First-principles data

scalar-relativistic r2SCAN run on pair of neutral N and Cs atoms in vacuum, lowest-energy electronic solution found finished: highest occupied molecular orbital energy at a separation of 1.8 Å = -4.27 eV, highest occupied molecular orbital energy at a separation of 2 Å = -3.70 eV, highest occupied molecular orbital energy at a separation of 2.2 Å = -3.12 eV
scalar-relativistic r2SCAN run on pair of neutral Ca and Bi atoms in vacuum, lowest-energy electronic solution found finished: highest occupied molecular orbital energy at a separation of 2.2 Å = -3.85 eV, highest occupied molecular orbital energy at a separation of 2.4 Å = -3.94 eV, highest occupied molecular orbital energy at a separation of 2.6 Å = -3.69 eV
scalar-relativistic r2SCAN run on pair of neutral Rb and Y atoms in vacuum, lowest-energy electronic solution found finished: highest occupied molecular orbital energy at a separation of 0.3 Å = -3.99 eV, highest occupied molecular orbital energy at a separation of 0.35 Å = -6.16 eV, highest occupied molecular orbital energy at a separation of 0.4 Å = -5.71 eV, highest occupied molecular orbital energy at a separation of 0.45 Å = -5.21 eV, highest occupied molecular orbital energy at a separation of 0.5 Å = -3.95 eV, highest occupied molecular orbital energy at a separation of 0.6 Å = -3.56 eV
scalar-relativistic r2SCAN run on pair of neutral Si and Kr atoms in vacuum, lowest-energy electronic solution found finished: highest occupied molecular orbital energy at a separation of 0.2 Å = -4.68 eV, highest occupied molecular orbital energy at a separation of 0.25 Å = -4.00 eV, highest occupied molecular orbital energy at a separation of 0.3 Å = -4.37 eV, highest occupied molecular orbital energy at a separation of 0.35 Å = -4.92 eV, highest occupied molecular orbital energy at a separation of 0.4 Å = -4.29 eV, highest occupied molecular orbital energy at a separation of 0.45 Å = -3.57 eV